Simulation summary

Q: What does PET-OMAD-S (machine-learned potential) give for the silver bismuth telluride Ag3BiTe4 in C2/m, monoclinic (remark: without LO-TO splitting)?
A: The top optical phonon is 147 cm⁻¹.

Task: estimate the DFT (LDA) result for the calcium magnesium hydride CaMg2H6 in P4/mmm, tetragonal (+2.4% biaxial strain in the (110) plane) (remark: without LO-TO splitting).
Answer: top optical phonon 1638 cm⁻¹

Q: What does DFT (PBEsol) give for intermetallic Ni2Sn in Pmmn, orthorhombic (remark: without LO-TO splitting)?
A: The top optical phonon is 272 cm⁻¹.

Q: What does optB88-vdW give for Sr2TeI2 in P-3m1, trigonal (remark: without LO-TO splitting)?
A: The top optical phonon is 158 cm⁻¹.

Task: estimate the DFT (PBEsol) result for NiAs-type MgTe in P63/mmc (-3% biaxial strain in the (11-20) plane) (remark: without LO-TO splitting).
Answer: top optical phonon 323 cm⁻¹

Q: What does PBE0 give for InGa3P4 in Pm (remark: without LO-TO splitting)?
A: The top optical phonon is 389 cm⁻¹.

Q: What does DFT (r2SCAN) give for Ca3Se2Te in P-3m1, trigonal (remark: without LO-TO splitting)?
A: The top optical phonon is 248 cm⁻¹.

Task: estimate the DFT (r2SCAN) result for KMgAsCl6 in P312, trigonal (on the lattice of KMgSbCl6) (remark: without LO-TO splitting).
Answer: top optical phonon 289 cm⁻¹

Task: estimate the PET-OMat-S (machine-learned potential) result for the iron platinum fluoride FePtF6 in R-3, rhombohedral (remark: without LO-TO splitting).
Answer: top optical phonon 627 cm⁻¹

Q: What does EAM (force field) give for B19 TiAu in Pmma (-2% biaxial strain in the (100) plane) (remark: without LO-TO splitting)?
A: The top optical phonon is 220 cm⁻¹.

Q: What does rVV10 give for the zirconium tin platinum sulfide ZrSnPtS6 in Cm, monoclinic (remark: without LO-TO splitting)?
A: The top optical phonon is 350 cm⁻¹.

Q: What does WC give for LaInSeS in Pm (remark: without LO-TO splitting)?
A: The top optical phonon is 205 cm⁻¹.